Computed values

When Rh5IrSi4 [C2/m] is calculated with r2SCAN meta-GGA, the mean distance from Ir to its 11 nearest neighbours is 2.655 Å and the mean distance from Rh to its 11 nearest neighbours is 2.667 Å.